Calculated properties

Crystal; Space group; System; Functional; Remark; WF [eV]
Sc4TiO4Se4; C2/m; (001) surface, 16.2 Å film; GGA-PBEsol; -; 4.98
ZrGe; Pnma; (110) surface, 6.8 Å film; HSE06 hybrid DFT; -; 3.62
NiCo2Ta; -; (100)-oriented slab, about 9 Å thick, with Ir for the outermost Co; r2SCAN meta-GGA; doubtful; 4.75
Zr3Rh2AuAl3; P-62m; (10-10) surface, 12.5 Å film; r2SCAN+SOC; -; 3.91
Sn2PtPd2(1 0 0) surface; Cmc21; 6.5 Å film; HSE06 hybrid DFT; -; 4.56
ZnPtSr(10-10) surface; P-62m; 18.8 Å film; TASK; -; 1.32
HfZr2Co3; P-3m1; (10-10) surface, 11.5 Å film; GGA-PBEsol; -; 3.75
Pt2YBaP2(11-20) surface; P-3m1; 4.1 Å film; HSE12s; -; 3.59